C15 NbCr2 was studied in OFR2, where its density of states within about 0.4 eV of the Fermi level equals 1.085 states/eV per atom.
Within evGW0@PBEsol, Cu3 S3 Ta1 Te1 in R3m, no. 160 (remark: doubtful: the step to a band edge, which was taken from another method's bands, may not hold here) is found to have a theoretical band gap of 2.69 eV.
Within LDA, Nb2 Ta2 Zr1 in C2/m, no. 12 is found to have a formation energy of 0.05 eV/atom.
Cu6 Ge1 Pd1 in P-6m2, no. 187 was studied in r2SCAN, where its lattice constant a equals 5.203 Å, its lattice constant c equals 4.216 Å, its density equals 9.412 g/cm³ and its mean distance to the nearest neighbour equals 2.566 Å.
ordered MgS0.25Se0.75 in Cm, no. 8 was studied in PBEsol, where its volume equals 25.2 Å³/atom.
Within optB88-vdW, ordered W1.5Mo1.5Sn0.5Ge0.5 in R3, no. 146 (on the lattice of Nb3Mo3SnGe) is found to have a density of states within about 0.2 eV of the Fermi level of 0.528 states/eV per atom.
Within HISS, Pt3 S4 Se2 in C2/m, no. 12 is found to have a theoretical band gap of 1.06 eV.
Within HSE06, Mg2 Ni1 Zn3 in R-3m, no. 166 is found to have a bulk modulus of 82 GPa.
Co1 Cu2 N1 Pd1 in P4/mmm, no. 123 was studied in r2SCAN, where its density equals 9.018 g/cm³, its mean distance to the nearest neighbour equals 2.057 Å, its lattice constant a equals 3.913 Å, its lattice constant c equals 3.686 Å and its mean distance from the Cu site to its 2 nearest neighbours equals 1.956 Å.
Within r2SCAN, In1 S1 Tl1 in Cmcm, no. 63 is found to have a volume of 28.5 Å³/atom.
B4 Ta1 Ti1 in Pmma, no. 51 (2 + 2 superlattice) was studied in PBEsol, where its electron-phonon coupling constant λ equals 0.294 and its electrons' mean free path at 300 K equals 17.07 nm.
Os1 Y1 in P63/mmc, no. 194 was studied in MACE-MPA-0 (machine-learned potential), where its shear modulus (Hill average) equals 40.74 GPa, its Young's modulus (Hill average) equals 108.8 GPa, its elastic constant C11 equals 156.8 GPa, its elastic constant C12 equals 70.44 GPa, its elastic constant C13 equals 71.03 GPa and its elastic constant C33 equals 290.1 GPa.